Calculated properties

Q: What does r2SCAN give for VRhPtZn (P4mm)?
A: The λ at the reflectance dip is 390 nm and the reflectivity at the bottom of the spectral dip is 55 %.

Task: estimate the r2SCAN result for V12MoGe3 (Pmmm).
Answer: average QTAIM charge of V 0.46 e, average QTAIM charge of Mo -1.35 e and average QTAIM charge of Ge -1.39 e